First-principles data

DFT (PBEsol) run on ScInO3 (P-3m1), 2 + 2 superlattice finished: volume per atom = 11.6 Å³/atom